DFT results

| compound | case | theory | remark | result |
|---|---|---|---|---|
| vapor-phase SiF$_{2}$ insertion into a bond of ZrCl$_{4}$ producing Zr(SiClF$_{2}$)Cl$_{3}$ | - | CCSD(T)//ωB97X-D3(BJ) | the same calculation in ωB97M-V missed its lab check on transition metals' reaction enthalpies; the bond is only partly broken in the product | H(products) − H(reactants) at 298 K -24.9 kJ/mol |
| amorphous SiO2 of low density | one H2O molecule, at one cell's bottleneck, centred 3.02 Å from the nearest atom of the undisturbed glass, closest contact H to O 2.19 Å, at the transition state | r2SCAN+rVV10 | the glass is a bond-switching model; what the saddle joins is unconfirmed; a lower path may be missing; the top is approximate, as no saddle converged | rigid-host harmonic ω$_{max}$ of the guest 3860 cm^-1; 2nd highest harmonic frequency of the guest (host atoms fixed) 3760 cm^-1; harmonic wavenumber ν̃ of the 3rd highest guest mode in a rigid glass matrix 1620 cm^-1; 4th highest harmonic frequency from the guest-only partial Hessian 340 cm^-1; 5th highest harmonic frequency from the guest-only partial Hessian 310 cm^-1; 6th highest harmonic frequency from the guest-only partial Hessian 200 cm^-1 |
| amorphous InGaZnO4 (cooled at 270 K/ps) | O atom (bonded to 1 Ga and 2 Zn; 2.78 Å from the defect) at interstitial H (charge -1; as H on metal; nearest metals Ga at 1.6 Å, Ga at 2.0 Å, In at 2.6 Å, Zn at 3.5 Å and Zn at 3.5 Å) | HSE06 on r2SCAN geometries | such values missed their lab check; a learned potential made the glass; usually not the lowest form at this charge | ¹⁷O C_Q 5.42 MHz |
| Zr(CH3)2Cp adsorbed on Si-terminated ZrSi2(021) (axes c < a < b) | - | rev-vdW-DF2 | - | Bader net charge Q$_{ads}$ 0.03 e; ΔΦ upon adsorption (1 adsorbate per 0.92 nm²) -0.99 eV; harmonic ν$_{max}$ of the adsorbate 3153 cm^-1 |
| aqueous oxidation of the Si-H bond of Si(OSiH3)3-H (a cluster model of silicon's native oxide) by peracetic acid | 1 M etchant, +3 explicit H2O, multi-step oxidation | B3LYP-D4/C-PCM | this method missed its lab check | Gibbs energy change at 25 °C on going from the structure at the foot of the ωB97M-V barrier to the one at its top 95.9 kJ/mol |
| the reaction CH2CH* + O* → C2H2* + OH* on Ir(111) | - | r2SCAN+rVV10//rev-vdW-DF2 | not checked against measurements | reaction energy with each species adsorbed separately -0.19 eV |
| gaseous BeO | name: beryllium monoxide | ωB97M-V//ωB97X-D3(BJ) | not checked against measurements | vertical ionization energy 9.96 eV; adiabatic ionization energy 9.75 eV; EA_v 2.01 eV; adiabatic EA 2.05 eV; vertical detachment energy of the anion 2.08 eV |
| (100)-oriented silicon with a bare surface of tilted dimers in p(2×2) periodicity | etch step ClF3(g) → ClF (near the surface, with no covalent bond to it) + 2 F (each on 1 Si) (ClF3 breaking its Cl-F bond), A$_{cell}$ = 1.18 nm² | r2SCAN+rVV10 | its k-points omit Γ, so the gap may be too wide | highest occupied level of the slab relative to the vacuum level before reaction -5.35 eV; lowest unoccupied level of the slab relative to the vacuum level before reaction -4.91 eV |